DFT results

Formula; Symmetry; Functional; Result
Sb3 Zr4; I-43d; PBEsol, quasi-harmonic to first order; "mean linear thermal expansion at 300 K by PBEsol 9.4 10⁻⁶/K; mean linear thermal expansion from 300 to 1000 K by PBEsol 9.8 10⁻⁶/K; mean Grüneisen parameter at 300 K by PBEsol 1.78; thermal pressure coefficient at 300 K by PBEsol 3.22 MPa/K"
Ba1 I6 Pt1; C2/c; r²SCAN+rVV10; formation energy -0.89 eV/atom
potassium hexatitanate; C2/m; r2SCAN; net magnetic moment 0.00 μB/atom
Ag1 Bi1 O6 Ti2; R3; r2SCAN; formation energy -2.31 eV/atom